Simulation summary

YBa$_{3}$N$_{3}$ [R3m, No. 160] | r2SCAN (remark: the magnetic order is undecided) | net magnetic moment μ 0.02 μB/atom